Calculated properties

## Fe2MnGe (Fm-3m)
r2SCAN results
G-modulus: 63 GPa
Young's modulus: 162 GPa